Cu$_{2}$ZrTe$_{3}$ (C2/m) was studied in PBEsol, where its net spin moment equals 0.0 μ_B/atom. Within r2SCAN, pyrochlore lutetium titanate (Fd-3m) is found to have a net spin moment of 0.0 μ_B/atom.